Simulation summary

Ni4HfZrSi4 (Cmmm, no. 65) by GGA-PBE => density of states within about 0.4 eV of the Fermi level 0.548 states/eV per atom
ordered Cd0.5Zn0.5O (R3m, no. 160), neutral missing O atom (next to 3 Cd and 1 Zn), 28-atom cell, μ_i = μ_i(pure element) by GGA-PBE (remark: doubtful: it includes the strain energy of another functional's geometry) => formation energy 1.7 eV
ordered Al3Si0.5Ge0.5 (P-6m2, no. 187), Zn-for-Ge substitution, x_Zn = 16.7% by GGA-PBE => lattice constant a 5.764 Å, lattice constant c 4.625 Å, mean distance from the doped site to its 12 nearest neighbours 2.844 Å, change in volume per atom -0.435 %
ordered Sn0.25Ge0.375Si0.375 (Pm, no. 6), neutral missing Sn atom (site 1 of 2), supercell of 32 atoms by GGA-PBE => calculated gap between filled and empty levels 0.000 eV